Calculated properties

vdW-DF3-opt2 gives YNi3Cu2 (P6/mmm) a calculated band gap of 0.00 eV. r2SCAN meta-GGA predicts that MnAg2AuS4 (I-42m) (-0.5% biaxial strain parallel to (001)) has a calculated band gap of 0.00 eV. HISS predicts that Ta6MoRh (Cmmm) (fixed V6MoRh cell) has a calculated band gap of 0.00 eV. SOGGA predicts that MgBe2ZnS4 (P-42m) (-1% biaxial strain parallel to (001)) has a calculated band gap of 2.89 eV. DFT-LDA predicts that YZnP (P-6m2) has a calculated band gap of 0.00 eV. HSE12 gives CaCuRuGe2 (I-4m2) a calculated band gap of 0.00 eV. HSE06 hybrid DFT gives Ca2CdO3 (P-3m1) (fixed Sr2CdO3 cell) a calculated band gap of 3.06 eV. DFT (PBEsol) predicts that Al3InN2PAs (Cm) has a calculated band gap of 0.00 eV.